We ran r2SCAN+rVV10 on the etch step (*O)3Si(OSi(CH3)3) + HF(g) + NH3(g) → (*O)3SiF + NH3(g) + Si(CH3)3(OH)(g) (HF replacing OSi(CH3)3, with NH3 as the proton's relay) on amorphous SiO<sub>2</sub> terminated by -OSi(CH₃)₃ at 2.1 nm⁻² and -OH at 2.1 nm⁻² (at the Si that starts bonded to O at 1.59, O at 1.61, O at 1.65 and O at 1.65 Å, whose 1.59 Å bond breaks, 1.45 nm² cell) (remark: one patch of a glass that a learned potential made; one site of one small amorphous model; the saddle covers only part of the step) and found that its zero-point correction to the activation barrier (from an intermediate) is -0.15 eV and its ZPE correction to E<sub>TS</sub> (referenced to the separated reactants) is 0.13 eV.
We ran r2SCAN+rVV10 on the etch step (*Ge)2(*GeH)Ge(OH) + HF(g) → (*Ge)(*GeH)GeF(OH) + *GeH (HF breaking the Ge-Ge back bond) on germanium (100)-(2×1) surface whose dimers each carry one OH and one H, with OH always on the same side of the row (at the Ge that starts bonded to O at 1.80, Ge at 2.44, Ge at 2.45 and Ge at 2.52 Å, whose 2.44 Å bond breaks, 1.28 nm² cell) and found that its ZPE correction to the activation energy from the adsorbed state is -0.09 eV, its ZPE correction to E<sub>TS</sub> (referenced to the separated reactants) is 0.00 eV, its change in zero-point energy upon adsorption, before reaction is 0.09 eV and its vibrational zero-point correction to the product energy with respect to the infinitely separated reactants is 0.02 eV.
When the reaction NH3 → NH2* + H* (dissociative adsorption) on bare Co(0001) (0.84 nm² cell) is calculated with r2SCAN+rVV10, the zero-point energy correction to the activation energy from the adsorbed state is -0.21 eV, the zero-point correction to E<sub>TS</sub>, with the separated reactants as the zero of energy is -0.11 eV, the change in zero-point energy on adsorption, before reaction is 0.10 eV and the ΔE<sub>ZPE</sub> of the product state, referenced to the separated reactants is -0.06 eV.